First-principles data

Formula, Space group, System, Method, Remark, Result
cubic cadmium(II) oxide, "Fm3̄m, No. 225", "As_Cd, on 1 of 16 sublattice sites", DFT (PBEsol), -, DOS within ~0.4 eV of EF 0.049 states/eV per atom
orthorhombic ordered Ga₀.₇₅Al₀.₂₅N, "Fmm2, No. 42", "Oᵢ⁰, relative to the pure elements, supercell of 32 atoms", r2SCAN+D3(BJ), -, ΔEf 1.68 eV
4H-S2Sn, -, "rhenium-for-tin substitution, sublattice concentration 1/8", hybrid DFT (HSE06), doubtful: it includes the strain energy of another functional's geometry, substitution energy E_sub 1.48 eV
tetragonal Hf₃Ru₂Ir, "P4/mmm, No. 123", "v_Hf⁰ (next to 8 Ru), cell size N_atoms = 24", r2SCAN-L, -, DOS within ~0.4 eV of EF 0.296 states/eV per atom
orthorhombic Ru₄Zn₂₃In, "Cmmm, No. 65", -, DFT (PBEsol), -, DOS within ~0.4 eV of EF 0.367 states/eV per atom
Rh3Co, P63/mmc, "Au substituting for Rh, 1 in 18", DFT (r2SCAN), -, length of lattice vector a 5.361 Å; lattice parameter c 4.310 Å; avg. dopant–NN distance (12 neighbors) 2.702 Å; atomic volume change ΔΩ/Ω0 1.212 %
Hf5Al2N3, R-3m, "neutral N vacancy (site 1 of 2), 40-atom cell", DFT (PBEsol), -, DOS within ~0.4 eV of EF 0.446 states/eV per atom
monoclinic ZrTeSe₄, "P2/m, No. 10", "free-standing 2D crystal, 2-layer", r2SCAN+D3(BJ), -, cleavage energy 0.33 J m⁻²